Calculated properties

crystal	symmetry	method	result
Li1 Pu1 Sr1 Te3	P21/m	r2SCAN+rVV10	maximum sphere-projected spin moment 4.96 μB
Ba2 I2 O1	Ibam	r2SCAN+rVV10	V_zz(Ba) 16.9 ×10²¹ V/m²; (V_xx − V_yy)/V_zz at the Ba site 0.39; modulus of the barium nuclear quadrupole coupling e²Qq/h 96.7 MHz; highest Ba NQR frequency 49.5 MHz; V_zz(O) -0.55 ×10²¹ V/m²; (V_xx − V_yy)/V_zz at the O site 0.17
Nb2 Pd1 Ta1	P4mm	r2SCAN	Ta 5d PDOS per atom integrated over occupied states 3.8; barycentre of the filled part of the Ta 5d band referenced to the Fermi energy -2.31 eV; Nb 4d PDOS per atom integrated over occupied states 4.3; barycentre of the filled part of the Nb 4d band referenced to the Fermi energy -2.07 eV; Pd 4d PDOS per atom integrated over occupied states 9.1; barycentre of the filled part of the Pd 4d band referenced to the Fermi energy -3.93 eV
Cs1 H1 O4 Ra1 Si1	P21	r2SCAN shifted to the HSE06 gap	refractive index in the long-wavelength limit 1.69; electronic part of the relative permittivity (ε_el) 2.85; refractive index at 589 nm 1.71; Δn (long-wavelength limit) 0.003; birefringence value (Δn) at λ = 589 nm 0.003; ν_d 57
thallium(I) iodate	R3m	r2SCAN	effective hole mass parallel to the ab plane 1.9 m₀; hole eff. mass (c direction) 1.5 m₀
Cs3 Se1 Te1	P-6	r2SCAN+rVV10	calculated minimum vertical band gap in the presence of SOC 1.51 eV
EuCm3V4O16	C222	r2SCAN	N_V (300 K) 1.2e+21 cm^-3; spacing between the uppermost valence band and the next one of like spin 0.00 eV; magnitude of the VBM offset between spin channels 0.02 eV
Bi1 Ca1 Pd2	Fm-3m	r2SCAN	Re(ε) at 633 nm 15; optical dielectric constant (imaginary part, 633 nm) 22
Br6 In2 Np1 Tl1	R3	r2SCAN+rVV10	local magnetic moment on Np 3.75 μB
V3AlN	Cmcm	r2SCAN	modulus of the nitrogen nuclear quadrupole coupling e²Qq/h 0.202 MHz; highest N NQR frequency 0.194 MHz
Ag1 As1 O1 Se1	P21	r2SCAN	mean Bader atomic volume of silver 21.8 Å3; mean Bader atomic volume of arsenic 19.3 Å3; mean Bader atomic volume of oxygen 15.5 Å3; mean Bader atomic volume of selenium 27.9 Å3
Y5Sc	P-62m	r2SCAN	λ_dip (reflectance) 700 nm; reflectance R(λ_dip) 50 %
yttrium fluorosulfide	Pnma	r2SCAN	E_g (r2SCAN, no SOC) 3.53 eV
Ag3Au2Zn2	Immm	r2SCAN	interband ε_2 at 0.5 eV 111; interband ε_2 at 0.75 eV 49; interband ε_2 at 1 eV 21; interband ε_2 at 1.25 eV 14; interband ε_2 at 1.5 eV 11; interband ε_2 at 2 eV 8.7
Ag1 Cu2 Mg1	Pmmn	r2SCAN	shear modulus 30.2 GPa; modulus of elasticity in tension 82.4 GPa; negative ratio of transverse to axial strain 0.36; theoretical density 7.43 g/cm3; B 101 GPa; universal elastic anisotropy index 1.2
Ag3 Cd4	Immm	r2SCAN	mean Bader atomic volume of silver 19.3 Å3; mean Bader atomic volume of cadmium 18.8 Å3
As6 Ca5 Ge2	Pbam	r2SCAN	volume 24 Å^3/atom
BaCu2SiSeS3	P1	r2SCAN	mean net atomic charge of Ba from Bader analysis 1.52 e; mean net atomic charge of Cu from Bader analysis 0.45 e; mean net atomic charge of Si from Bader analysis 2.55 e; mean net atomic charge of Se from Bader analysis -1.14 e; mean net atomic charge of S from Bader analysis -1.27 e
C15H15NO5	P-1	r2SCAN+rVV10	volume 9 Å^3/atom
K4LiCe3Se8	R-3m	r2SCAN+rVV10	local magnetic moment on Ce 0.42 μB
silver tellurate	Fddd	r2SCAN	V_zz(Ag) 10.7 ×10²¹ V/m²; (V_xx − V_yy)/V_zz at the Ag site 0.57; V_zz(Te) -0.92 ×10²¹ V/m²; (V_xx − V_yy)/V_zz at the Te site 0.95; V_zz(O) 14.4 ×10²¹ V/m²; (V_xx − V_yy)/V_zz at the O site 0.22
Ho1 In1 Pt4	F-43m	r2SCAN	L* (CIELAB colour) 81; color coordinate a* -7; b* coordinate in CIELAB colour space 4; metric chroma C*_ab 8
Na2 Pa1 Te3	C2/m	r2SCAN+rVV10	m_e* (DOS) 11 m₀; CB effective density of states at room temperature 8.8e+20 cm^-3; energy distance to the next-lowest conduction band with the same spin orientation 0.00 eV; valence-band density-of-states effective mass 30 m₀; N_V (300 K) 4.1e+21 cm^-3; spacing between the uppermost valence band and the next one of like spin 1.08 eV
Y3Ru2Ga4	C2/m	r2SCAN	unscreened plasma frequency 2.58 eV; root-mean-square Fermi velocity 3.51 ×10⁵ m/s; bulk resistivity × electron mean free path 28.3 ×10⁻¹⁶ Ω m²; min. plasma freq. 1.93 eV; maximum Drude plasma frequency 3.35 eV; resistivity × MFP along the best axis 19.5 ×10⁻¹⁶ Ω m²
Ca1 Cu1 Sb1 Te3	P21/m	r2SCAN+rVV10	shortest Cu–Te bond length 2.61 Å; shortest Sb–Te bond length 3.00 Å; shortest Ca–Te bond length 3.20 Å
RbPu2O7	Imma	HSE06	calculated direct band gap 2.23 eV
GaSn2	C2/m	r2SCAN	Re(ε) at 633 nm -35; optical dielectric constant (imaginary part, 633 nm) 32
Ni2 Si3 Sr1	Cmcm	r2SCAN	bulk modulus K 123 GPa
Au3 Ni8 Zr1	R3m	r2SCAN	calculated energy gap 0.0 eV
Hf4 In1 Sc1	Cmmm	r2SCAN	ρ × λ (worst axis) 28.0 ×10⁻¹⁶ Ω m²; spin polarization of the current 11 %
C10H26IKN2O6	P-1	r2SCAN+rVV10	modulus of the nitrogen nuclear quadrupole coupling e²Qq/h 0.108 MHz; highest N NQR frequency 0.095 MHz; V_zz(I) -2.77 ×10²¹ V/m²; (V_xx − V_yy)/V_zz at the I site 0.10; modulus of the iodine nuclear quadrupole coupling e²Qq/h 46.2 MHz; highest I NQR frequency 13.8 MHz
Ba4As2ICl	P2/m	r2SCAN+rVV10	shortest Ba–As bond length 3.21 Å; shortest Ba–Cl bond length 3.52 Å; shortest Ba–I bond length 3.57 Å